1. W_Al at the Σ7 (321)[-111] STGB in CsCl-type RuAl, solute coverage 1.0 atoms/nm²: r2SCAN (remark: the solute's site lies off the boundary plane) shortest W-Ru distance 2.54 Å, shortest W-Al distance 2.91 Å, Bader charge of the W solute 0.89 e, expansion normal to the boundary, relative to the clean one 0.03 Å
2. gaseous MgHCl, name: chlorohydridomagnesium: binary-encounter-Bethe (BEB) theory on G0W0 levels//ωB97X-D3(BJ) (remark: not checked against measurements) electron energy at the peak of the ionization cross section 58 eV
3. 3C-SiC [F-43m], B on Si's site next to C on Si's site, 3C polytype, charge 0, spin 1/2, about Cs symmetry, nucleus: Si with 4 C at 1.88 to 1.92 Å, 4.32 Å from the atom with the most spin: r²SCAN on HSE06 geometries (remark: the isotropic part lacks core polarization) isotropic ²⁹Si hyperfine coupling a -12.4 MHz, axial ²⁹Si hyperfine coupling b (A∥ = a + 2b) -1.97 MHz
4. H-transfer step from adsorbed Ir(CH2CHCH2)(CO)3 to the Ir(111) surface, Ir(CH2CHCH2)(CO)3* → Ir(CH2CHCH)(CO)3* + H*: harmonic transition-state theory on optB88-vdW//rev-vdW-DF2 (remark: the same calculation in rev-vdW-DF2 missed its lab check on barriers; a bond is so stretched that an adsorbate may be little more than its pieces; a ligand is bound by another atom than usual; the barrier may be far too high, as the path may not begin at the reactant's lowest pose; it probably has a faster way to split) log10 of the forward rate constant in s⁻¹ (200 °C) 6.6, log10 of the forward rate constant in s⁻¹ (300 °C) 7.8, log10 of the forward rate constant in s⁻¹ (400 °C) 8.6
5. gaseous YCl2I, name: dichloroiodoyttrium: binary-encounter-Bethe (BEB) theory on G0W0 levels//ωB97X-D3(BJ) (remark: not checked against measurements) electron-impact ionization rate coefficient (Maxwellian electrons, kT = 2 eV) 5.9e-16 m³/s, electron-impact ionization rate coefficient (Maxwellian electrons, kT = 3 eV) 4.8e-15 m³/s, electron-impact ionization rate coefficient (Maxwellian electrons, kT = 5 eV) 2.9e-14 m³/s, electron-impact ionization rate coefficient (Maxwellian electrons, kT = 10 eV) 1.4e-13 m³/s
6. beta-trisilicon tetranitride, magnesium–carbon complex (Mg_Si–C_N), charge 0, spin 1/2, on the N site with 3 Si at a mean 1.73 Å, about C1 symmetry, nucleus: Si with 3 N at 1.71 to 1.73 Å and 1 C at 1.91 Å, 1.91 Å from the atom with the most spin, the higher in isotropic coupling's size of 2 such: r²SCAN on HSE06 geometries net spin on the atom (in its Voronoi cell) -0.001 electrons
7. 4H-SiC (P63mc) with Al on 0.781% of the C sites (3.8×10²⁰ cm⁻³), periodic array of neutral dopants, site beside 4 Si (quasi-cubic), at the undoped r2SCAN lattice, site symmetry 3m, no spin-orbit coupling: LAK on r²SCAN geometries (remark: not checked against measurements; another form is close in energy, and other methods may prefer it) magnetic moment per dopant 1 μB, magnetic moment on Al 0.14 μB, magnetic moment on Al's neighbors 0.20 μB
8. an O vacancy with added S near the interface of amorphous SiO2 on amorphous InGaZnO4, 0.8 Å into the amorphous InGaZnO4 from interface 1: TASK (remark: one site in one model; shallow levels aren't counted; the passivant doesn't stay bonded at the defect; includes a wider rearrangement of the stack; a more oxidized form may be more stable; its depth differs with its charge) stable charge with the Fermi level at the VBM of amorphous InGaZnO4 6 e